{"compound": "(Be, Hf) co-doped layered hexagonal GaN with 16.7% Be and 16.7% Hf on the cation sites, layers held flat", "system": "zero external stress, random alloy modelled by one Ga₃₂Be₈Hf₈N₄₈ SQS", "method": "PBEsol", "remark": "the same calculation in HSE06 missed its lab check", "theoretical E_gap (counting any defect levels) [eV]": 1.2}
{"compound": "polar Pca2₁ phase of HfO₂ with 6.25 cat.% Sn", "system": "film orientation (001), biaxial strain 0%, one Hf₃₀Sn₂O₆₄ SQS, switching path: uniform, via tetragonal", "method": "HSE06 on r2SCAN+rVV10 geometries", "theoretical E_gap (at the transition state) [eV]": 5.9}
{"compound": "a bilayer of GaSe-type GaInSe2 (Se-In-Ga-Se from the bottom) on SnSe2 in AbC BaaB stacking", "system": "sites lettered from the bottom, anions in capitals, strained to a common lattice", "method": "rev-vdW-DF2", "remark": "not checked against measurements", "theoretical E_gap [eV]": 0.5}
{"compound": "zinc blende GaN with Mg on 4.17% of the cation sites and Ge on 4.17% of the cation sites", "system": "stress-free, one quasi-random Ga44Mg2Ge2N48 cell", "method": "HSE06 on r2SCAN+rVV10 geometries", "remark": "this method missed its lab check", "theoretical E_gap (counting any defect levels) [eV]": 2.8}